Calculated properties

a-ZnSnO3, reaction Sn-O + NH3 → Sn-NH2 + H-O of one molecule with one Sn-O bond, search over bonds of this kind, lowest result
functional: r²SCAN+rVV10
remark: barely checked against measurements; a learned potential made the glass; probably about 0.2 eV too low, to judge by coupled cluster on molecules; the search is unsure in glasses with a metal; the attacked bond doesn't fully break; includes a lasting rearrangement of the glass; a higher saddle may lie on the way
transition-state energy relative to the gas-phase molecule and pristine glass: 1.01 eV

m-ZrO2, pair made of Mg incorporated on the Zr sublattice and Cl incorporated on the O sublattice, charge -2, spin 1/2, on the O site with 3 Zr at a mean 2.09 Å, about C1 symmetry, nucleus: Zr with 7 O at 2.03 to 2.28 Å, 3.98 Å from the atom with the most spin
functional: HSE06 hybrid DFT
remark: hardly checked against measurements for such a metal; much of the isotropic part may be the PAW potential's error; the isotropic part is numerically unsure by about 3 MHz; the orbital term is left out, and may be large; the isotropic part lacks core polarization
isotropic hyperfine parameter a for zirconium-91: 5.51 MHz